First-principles data

According to RPBE + transition-state theory with r2SCAN vibrations, Al_Y-V_Y pair in hexagonal Al3Y in P63/mmc (remark: the same calculation in r2SCAN missed its lab check on diffusion in compounds) has a log10 of the defect diffusion coefficient along the c axis in cm²/s at 300 °C of -23.8.
At the harmonic transition-state theory on RPBE//rev-vdW-DF2 level, the surface reaction NH3_ads → NH2_ads + H_ads on Mo(110) with 10.7 × 10¹⁴ cm⁻² of preadsorbed O (simulation cell of 1.12 nm² in the surface plane) (remark: the layer has a lower arrangement that the search missed; the barrier may be too high, as the path starts above the reactants' lowest state) shows a log10 of the rate constant of the forward reaction in s⁻¹ at 200 °C of -0.9, a log10 of the rate constant of the forward reaction in s⁻¹ at 300 °C of 1.4 and a log10 of the rate constant of the forward reaction in s⁻¹ at 400 °C of 3.0.
According to HSE06 + transition-state theory with r2SCAN prefactors, H_i in a-In-Ga-Zn-O (In:Ga:Zn = 2:1:3) (162-atom supercell, sample 6) (remark: a learned potential made the glass; the activation energy is too high, to judge by measurements) has a log10 of the defect diffusion coefficient in cm²/s for charge state +1 at 100 °C of -20.2, a log10 of the defect diffusion coefficient in cm²/s for charge state +1 at 200 °C of -16.1, a log10 of the defect diffusion coefficient in cm²/s for charge state +1 at 300 °C of -13.5 and a log10 of the defect diffusion coefficient in cm²/s for charge state +1 at 400 °C of -11.7.
According to LAK on r2SCAN geometries, an O atom (bonded to 3 In and 1 Zn; 2.36 Å from the defect) at an O vacancy (charge +2; the missing O was bonded to 4 In; nearest metals In at 2.2 Å, In at 2.4 Å, In at 2.4 Å, In at 2.4 Å and Zn at 3.6 Å) in amorphous In-Ga-Zn oxide (In:Ga:Zn = 5:1:3) (remark: such values missed their lab check; a learned potential made the glass; the sign means little, as η is near 1) has a ¹⁷O QCC (C_Q) of 2.77 MHz.